Computed values

formula & space group & system & functional & remark & result \\
\hline
NbMo2Se4Te2 & Cm, no. 8 & 2D sheet, 2 layers & r²SCAN & - & mean density of states in a window of roughly ±0.2 eV centred on EF 0.566 states/eV per atom \\
NbFeNiGa & I-4m2 & (100) surface, 3.8 Å film & r²SCAN & - & mean density of states in a window of roughly ±0.2 eV centred on EF 0.697 states/eV per atom \\
La3PtTe2 & - & slab cut parallel to the (100) plane, about 9 Å thick (on the ordered crystal's own axes) & MS1 & - & mean density of states in a window of roughly ±0.2 eV centred on EF 0.810 states/eV per atom \\
NbIr2Cu & - & (100) film, about 8 Å thick ({110} on the underlying tetragonal axes) & TM & - & mean density of states in a window of roughly ±0.2 eV centred on EF 0.859 states/eV per atom \\
W (wolfram) & Pm-3n, no. 223 & (110)-oriented surface, 4.4 Å film & HSE03 & - & mean density of states in a window of roughly ±0.2 eV centred on EF 0.826 states/eV per atom \\
LaZn2In & Pmma & (001) surface, 23.0 Å film & optB86b-vdW & - & mean density of states in a window of roughly ±0.2 eV centred on EF 0.478 states/eV per atom \\
Pd5Cu2Sb & I4/mmm, no. 139 & - & r²SCAN & - & mean density of states in a window of roughly ±0.2 eV centred on EF 0.413 states/eV per atom \\
Mg2Pd & I4/mcm, no. 140 & (100)-oriented surface, 12.6 Å film & GGA-PBEsol & doubtful & mean density of states in a window of roughly ±0.2 eV centred on EF 0.472 states/eV per atom \\
Nb5Co & Cmmm, no. 65 & (100)-oriented surface, 9.1 Å film & MGGAC & - & mean density of states in a window of roughly ±0.2 eV centred on EF 1.109 states/eV per atom \\
IrSi & P21/c & - & optB88-vdW & - & mean density of states in a window of roughly ±0.2 eV centred on EF 0.107 states/eV per atom \\
Ba2AuSe & Pmmn, no. 59 & - & GGA-PBEsol & - & mean density of states in a window of roughly ±0.2 eV centred on EF 0.505 states/eV per atom; polycrystalline shear modulus in the Voigt-Reuss-Hill approximation 15.31 GPa; E_Hill 39.88 GPa; Poisson's ratio νH in the Hill approximation 0.303; polycrystalline longitudinal sound velocity 2.884 km s⁻¹; isotropic aggregate VS 1.534 km s⁻¹ \\
Zr4NiAg & P4/mcc & (101) surface, 6.2 Å film & GGA-PBEsol & - & mean density of states in a window of roughly ±0.2 eV centred on EF 1.325 states/eV per atom \\
Zr2NbCN2 & I4/mmm, no. 139 & (110)-oriented surface, 9.0 Å film & HSE & - & mean density of states in a window of roughly ±0.2 eV centred on EF 0.280 states/eV per atom \\
La2PtSe & R-3m & (10-10) surface, 12.0 Å film & r²SCAN & - & mean density of states in a window of roughly ±0.2 eV centred on EF 0.678 states/eV per atom \\
V (vanadium metal) & - & slab cut parallel to the (0001) plane, about 11 Å thick & r²SCAN & - & mean density of states in a window of roughly ±0.2 eV centred on EF 1.458 states/eV per atom \\
Ru2NiCu5 & P3m1, no. 156 & (11-20)-oriented surface, 5.1 Å film & GGA-PBEsol & - & mean density of states in a window of roughly ±0.2 eV centred on EF 1.023 states/eV per atom \\
AlB2-type MgB2 & P6/mmm & - & optB86b-vdW & - & mean density of states in a window of roughly ±0.2 eV centred on EF 0.234 states/eV per atom; ⟨vF⟩ 8.282 10⁵ m/s \\
InGaAs2 & R-3m, no. 166 & (11-20)-oriented surface, 9.6 Å film & LDA & - & mean density of states in a window of roughly ±0.2 eV centred on EF 0.242 states/eV per atom \\
GdNiAl & P-62m, no. 189 & (10-10)-oriented surface, 11.8 Å film & r²SCAN & - & mean density of states in a window of roughly ±0.2 eV centred on EF 0.696 states/eV per atom; DOS spin polarization near EF 19.63 %; largest local magnetic moment (spin contribution) 7.275 Bohr magnetons \\
Au3Ag2In2 & P-1, no. 2 & (001)-oriented surface, 19.8 Å film & r²SCAN & doubtful & mean density of states in a window of roughly ±0.2 eV centred on EF 0.335 states/eV per atom \\
Sc5SiSe4 & - & (100) film, about 9 Å thick ({310} on the underlying cubic axes), with S for the outermost Se & HSE & - & mean density of states in a window of roughly ±0.2 eV centred on EF 0.370 states/eV per atom \\
U2Co2In & P4/mbm, no. 127 & (100)-oriented surface, 7.3 Å film & LDA & - & mean density of states in a window of roughly ±0.2 eV centred on EF 2.245 states/eV per atom; DOS spin polarization near EF 38.96 %; largest local magnetic moment (spin contribution) 1.718 Bohr magnetons \\
ScFeCo2Sb2 & Pmn21 & (010) surface, 8.2 Å film & HISS & - & mean density of states in a window of roughly ±0.2 eV centred on EF 0.182 states/eV per atom; DOS spin polarization near EF 23.42 %; largest local magnetic moment (spin contribution) 3.337 Bohr magnetons \\
SrScAs & I4/mmm, no. 139 & (100)-oriented surface, 6.6 Å film & r²SCAN & - & mean density of states in a window of roughly ±0.2 eV centred on EF 0.885 states/eV per atom \\
Hf2ZrN2 & R3m, no. 160 & (11-20)-oriented surface, 8.0 Å film & HSE12s & - & mean density of states in a window of roughly ±0.2 eV centred on EF 0.470 states/eV per atom \\
Zr6AlAs2 & - & slab cut parallel to the (10-10) plane, about 13 Å thick (on the ordered crystal's own axes), with Sc for the outermost Zr & r²SCAN & - & mean density of states in a window of roughly ±0.2 eV centred on EF 0.700 states/eV per atom \\
Sr2PdIn2 & - & slab cut parallel to the (001) plane, about 11 Å thick (on the ordered crystal's own axes), with Ga for the outermost In & GGA-PBEsol & - & mean density of states in a window of roughly ±0.2 eV centred on EF 0.728 states/eV per atom \\
HfZr2 & Cmcm, no. 63 & (001)-oriented surface, 5.1 Å film & GGA-PBEsol & - & mean density of states in a window of roughly ±0.2 eV centred on EF 1.541 states/eV per atom \\
Ti3Pd3Ge2Si & P-62m, no. 189 & (10-10)-oriented surface, 5.7 Å film & r²SCAN & - & mean density of states in a window of roughly ±0.2 eV centred on EF 1.030 states/eV per atom \\
Mg2Sn5 & P4/mbm & (101) surface, 7.7 Å film & GGA-PBEsol & - & mean density of states in a window of roughly ±0.2 eV centred on EF 0.414 states/eV per atom \\
YB2C & Pbam, no. 55 & (100)-oriented surface, 6.7 Å film & LDA & - & mean density of states in a window of roughly ±0.2 eV centred on EF 0.236 states/eV per atom \\
V3Co7 & C2/m & (100) surface, 6.2 Å film & EV93 & doubtful & mean density of states in a window of roughly ±0.2 eV centred on EF 0.714 states/eV per atom; DOS spin polarization near EF -74.07 %; largest local magnetic moment (spin contribution) 1.546 Bohr magnetons \\